Computed values

With DFT (r2SCAN), we obtain for Rb4CdP2 (R-3m) a lattice constant a of 5.957 Å, a lattice constant c of 27.76 Å, a density of 3.014 g/cm³, a mean distance to the nearest neighbour of 3.007 Å and a mean distance from Rb to its 9 nearest neighbours of 3.781 Å. Calculations on Y2Pd6Sb3 (P31m, no. 157) with hybrid DFT (HSE06) yield a density of states within about 0.4 eV of the Fermi level of 0.366 states/eV per atom. With DFT (PBEsol), we obtain for Sc7Rh2Se2 (010) (Imm2, no. 44) (14.0 Å film) a surface energy of 1.90 J/m2. Calculations on MoSi2-type Ti2Pd (I4/mmm) with N12 yield a density of states within about 0.4 eV of the Fermi level of 0.874 states/eV per atom. Calculations on Tl2Se3 (010) (C2/c, no. 15) (9.4 Å film) with DFT (r2SCAN) yield a mean distance to the nearest neighbour of 2.715 Å, a distance between the film's outermost nuclei of 7.548 Å and a shortest distance between two atoms of 2.377 Å. With optB88-vdW, we obtain for niobium replacing tantalum in Hf2TaMoSi2 (Pmc21, no. 26) (1 in 4) (remark: doubtful: it includes the strain energy of another functional's geometry) a substitution energy of 0.01 eV. Calculations on ordered CdS0.75Te0.25 (010) (Cm, no. 8) (10.6 Å film) with BLYP (remark: doubtful: it includes the strain energy of another functional's geometry) yield a surface energy of 0.17 J/m2. With DFT (r2SCAN), we obtain for RuCuZn2 (110) (Fm-3m, no. 225) (8.3 Å film) a work function of 4.64 eV. With DFT (r2SCAN), we obtain for N substituting for O (site 2 of 2) in ZnCr2SnO6 (R3) (1 in 24) a lattice constant a of 5.132 Å, a lattice constant c of 13.72 Å, a mean distance from the doped site to its 4 nearest neighbours of 2.022 Å and a change in volume per atom of -0.128 %. Calculations on Nb4Ru8Li3In (Pm-3m, no. 221) with optPBE-vdW yield an energy of formation of -0.14 eV/atom. Calculations on a neutral C vacancy (site 3 of 3) in HfNb5C3N3 (P3m1) (48-atom cell) with DFT (r2SCAN) yield a density of states within about 0.4 eV of the Fermi level of 0.323 states/eV per atom. Calculations on NaCa3Bi2H (100) (Immm, no. 71) (4.6 Å film) with DFT (r2SCAN) yield a distance between the film's outermost nuclei of 3.622 Å and a shortest distance between two atoms of 2.474 Å. Calculations on sodium replacing iron in L12 Fe3Pt (Pm-3m, no. 221) (1 in 24) with PBEsol+DMFT yield a largest lasting moment of a d shell in the paramagnet of 2.539 μB and a largest instantaneous moment of a d shell of 2.784 μB. With hybrid DFT (HSE06), we obtain for SrGaAlS4 (100) (P4/nbm, no. 125) (11.0 Å film) a calculated band gap of 3.95 eV. Calculations on a neutral nickel vacancy (site 1 of 3) in Cr3Ni5 (Cmmm, no. 65) (32-atom cell) with DFT (r2SCAN) (remark: doubtful) yield a mean outward shift of the defect site's first shell of neighbours of -0.025 Å and a largest shift of a host atom of 0.230 Å. With GLLB-SC, we obtain for Hg2NI (P63/mmc) a calculated band gap of 1.08 eV. Calculations on Cs2ThH2S4 (110) (P-1, no. 2) (9.8 Å film) with hybrid DFT (HSE06) yield a calculated smallest direct gap of 3.607 eV. With hybrid DFT (HSE06), we obtain for PbTe2 (I4/mcm, no. 140) a density of states within about 0.4 eV of the Fermi level of 0.064 states/eV per atom. Calculations on MoAl2 (001) (Cmcm, no. 63) (5.5 Å film) with SCAN+rVV10 yield a work function of 4.40 eV. Calculations on the (010) surface of YbPtGe (Pnma) (8.7 Å film) with DFT (r2SCAN) (remark: doubtful) yield a surface energy of 1.32 J/m2. Calculations on SrAu2Ga (10-10) (P63/mmc, no. 194) (11.7 Å film) with hybrid DFT (HSE06) yield a calculated band gap of 0.00 eV. With hybrid DFT (HSE06), we obtain for the (110) surface of Sc3CoIn2 (P4/mmm) (9.0 Å film) (remark: doubtful: it includes the strain energy of another functional's geometry) a surface energy of 1.34 J/m2. Calculations on gold replacing iridium in Zr5Ir3 (P63/mcm, no. 193) (8.33% Au) with DFT (r2SCAN) yield a lattice constant a of 8.078 Å, a lattice constant c of 5.499 Å, a mean distance from the doped site to its 11 nearest neighbours of 2.983 Å and a change in volume per atom of 0.669 %. Calculations on Ti3PdPt2In3 (P-6, no. 174) with DFT (r2SCAN) yield a bulk modulus of 141 GPa.